Computed values

r²SCAN predicts that an O vacancy in amorphous InGaZnO4 of low density (5.53 g/cm³) (mean over sites) (remark: a learned potential made the glass; not checked against measurements) has a minimum single-hop barrier for vacancy migration, q = +2 of 0.65 eV.

HSE06 predicts that substitutional Na on the Hf site in monoclinic hafnium dioxide (space group P2_1/c) (net spin 3 μB at charge +2 and 2 μB at charge +1) (remark: the spin is unsure; the same atoms are lower as another defect; such energies were too low in their lab check) has a vertical emission energy for radiative capture of an electron by the defect in charge state +2 of 3.73 eV.

r²SCAN-D4//PBE0-D3(BJ) gives the gas-phase reaction Hf2I8 → 2 HfI4 (remark: not checked against measurements) a reaction enthalpy for dissociation at 298 K of 6.4 kJ/mol.

harmonic transition-state theory on r²SCAN+rVV10//rev-vdW-DF2 gives the reaction MoHCp(CO)2* → MoCp(CO)2* + H* on Mo(110) (remark: the same calculation in rev-vdW-DF2 missed its lab check on barriers) a log10 of the forward rate constant in s⁻¹ at 200 °C of 12.6, a log10 of the forward rate constant in s⁻¹ at 300 °C of 12.8, a log10 of the forward rate constant in s⁻¹ at 400 °C of 12.9 and a log₁₀(k_−1/s⁻¹), reverse step, per site with θ = 1 for each reacting adsorbate, T = 300 °C of 8.4.

r²SCAN+rVV10//rev-vdW-DF2 predicts that Al(C2H5)_ads → Al_ads + C2H5_ads on Al/Rh-terminated RhAl(110) (remark: this method puts whole depositions too far uphill) has a reaction energy with each species adsorbed separately of 1.00 eV.

PBEsol on r²SCAN geometries gives the recoil ejection of F from the surface of Si(100)-(2×1), with one H on each dimer atom, then modified (H replaced by F: 6.8 per nm²) (kick along the outward normal to the F atom, which has 1 F-Si bond to the surface and is outermost, 1.18 nm² cell at 0 K) (remark: the same calculation in r2SCAN missed its lab check on differences between elements' cohesive energies) an energy to remove a neutral F atom to infinity without relaxation of 6.09 eV.

rev-vdW-DF2//r²SCAN+rVV10 gives a freestanding WSe2 monolayer with adsorbed TiCl4 (coverage 0.66 per nm², intact) (remark: not checked against measurements) an energy of adsorption, negative when adsorption is favorable of -0.39 eV.

r²SCAN predicts that the Si adatom on Si/Ti-terminated C54 TiSi2(100) (ideal cut, with a the shortest axis and c the longest) (remark: not checked against measurements; this ideal face wouldn't be stable in equilibrium) has an effective formation energy with chemical potentials set by the stoichiometric bulk crystal at 300 °C of -1.26 eV.